First-principles data

free-standing 1T-SnS2 ML with NO in place of one S atom by r2SCAN+rVV10 with spin–orbit coupling (remark: the same atoms are lower as another defect; such values missed their lab check) -> (+/0) donor level above the valence band 0.21 eV, (+/0) donor level below the conduction band 1.75 eV, defect level ε(+1/0) with respect to the vacuum level -6.90 eV
luzonite Ga0.75Al0.25As in P-43m, cubic, phosphorus substitutional on aluminum (P(Al)), chemically ordered alloy by G0W0 from r2SCAN + r2SCAN relaxation energies (remark: not converged with the cell's size; not checked against measurements) -> (2+/+) double donor level above the valence band 0.85 eV, (+/0) donor level above the valence band 1.04 eV
beta-Si3N4, carbon substitutional on silicon (C(Si)), overall spin moment 1 μB when the defect charge is +1, 0 μB when it is 0 by HISS (remark: this method missed its lab check) -> (+/0) donor level above the valence band 1.02 eV, (+/0) donor level below the conduction band 5.60 eV
α-Al2O3 in R-3c, interstitial Ag, net spin 0 μB at charge +1 and 1 μB at charge 0 by HISS (remark: the same atoms are lower as another defect; one charge is never the lowest (negative U); this method missed its lab check) -> (+/0) donor level above the valence band 7.67 eV, (+/0) donor level below the conduction band 1.77 eV
ordered In0.25Al0.75As in P-43m, cubic, rhodium substitutional on aluminum (Rh(Al)), chemically ordered alloy by r2SCAN with HSE06 band edges (remark: less sure for a partly filled d or f shell; may be too deep) -> (0/-) acceptor level above the valence band 1.20 eV, (0/-) acceptor level below the conduction band 0.95 eV, (-/2-) double acceptor level above the valence band 1.84 eV, (-/2-) double acceptor level below the conduction band 0.31 eV
added Mn atom in organosilicate glass (SiCOH), methyl-to-silicon ratio 2:3, lowest-energy site per supercell, averaged over supercells by HSE06 on r2SCAN geometries (remark: not checked against measurements; the glass is a bond-switching model) -> (2+/+) double donor level above the valence band 3.68 eV, (+/0) donor level above the valence band 3.72 eV
orthorhombic GeSe, silver at an interstitial site (Ag(i)) by r2SCAN+rVV10 with HSE06 band edges (remark: a lower state may be missing; less sure for a partly filled d or f shell) -> (+/-) transition level above the valence band 0.97 eV, (+/-) transition level below the conduction band 0.38 eV
rhombohedral LaAlO3, nitrogen substitutional on oxygen (N(O)), overall spin moment 1 μB when the defect charge is 0, 0 μB when it is -1 by r²SCAN (remark: this method missed its lab check) -> (0/-) acceptor level above the valence band 1.26 eV, (0/-) acceptor level below the conduction band 3.13 eV